Simulation summary

| formula | space group | case | functional | remark | result |
|---|---|---|---|---|---|
| AlBi₂O₆Y | P4/mmm | - | PBEsol | - | E_form -1.9 eV atom⁻¹ |
| Mg₂O₃Zn | P3̄m1 | -1.2% uniaxial strain along [0001] | rigid-ion Morse (force field) | - | energy relative to the unstrained structure 1.157 meV/atom; uniaxial stress (tension positive) -3.274 GPa |
| PdCoOS | R3m | - | PBEsol | - | density ρ 7.019 g/cm3; mean NN distance 2.023 Å; a-axis lattice constant 3.024 Å; c-axis lattice parameter 19.12 Å; S-site bond length averaged over the 4 nearest neighbours 2.133 Å |
| Ba₂O₆SnTi | P4mm | started as P4mm | PBEsol | - | E_form -2.7 eV atom⁻¹ |
| AlGa₂O₆Sc | R3 | -0.75% biaxial strain in the (0001) plane | PBE | - | average electron effective mass 0.39 m_0 |
| Ag₃BO₃ (silver orthoborate) | R3̄c | - | SevenNet-0 (machine-learned potential) | - | E_form -0.9 eV atom⁻¹ |
| AsBrZn₂ | R3m | - | LDA | - | G_VRH 14.50 GPa; modulus of elasticity (Hill average) 39.16 GPa; stiffness matrix element C11 88.64 GPa; stiffness matrix element C12 53.98 GPa; stiffness matrix element C13 18.59 GPa; stiffness matrix element C33 56.91 GPa |
| MoTe2 | - | sheet, +0.5% biaxial strain in its plane | PBE | without LO-TO splitting | highest optical phonon frequency at Γ 282 cm^-1 |
| HfS₈Sn₃ | P4̄m2 | at 3 GPa | r2SCAN+D3(BJ) | - | ΔV/V -5.339 % |
| B₂C₂Cd₃Pb₃ | P6̄m2 | at 16 GPa | PBE | - | a-axis lattice constant 3.785 Å; c-axis lattice parameter 13.69 Å; density ρ 9.821 g/cm3; mean NN distance 2.295 Å; shortest Pb nearest-neighbour distance 2.186 Å; longest Pb–neighbour distance in the first coordination sphere 2.457 Å |
| AsIn₃Sb₂ | Imm2 | - | PBEsol | - | E_form -0.1 eV atom⁻¹ |
| MoSe₂Te₂W | P3m1 | - | PBE+D3(BJ) | - | average electron effective mass 0.45 m_0 |
| Al3B5N8 | Imm2 | - | PBE+D3(BJ) | - | a-axis lattice constant 2.706 Å; lattice parameter b 26.86 Å; c-axis lattice parameter 4.601 Å; density ρ 2.454 g/cm3; mean NN distance 1.567 Å |
| HfTi3O8 | Immm | +1.5% biaxial strain in the (001) plane | PBEsol | doubtful | average electron effective mass 1.02 m_0 |
| LiGdSe2 | R-3m | - | RPBE+U | - | magnetization M 1.7 μB per atom |
| Cd₂S₃SeZn₂ | P3m1 | - | PET-OMat-S (machine-learned potential) | without LO-TO splitting | highest optical phonon frequency at Γ 313 cm^-1 |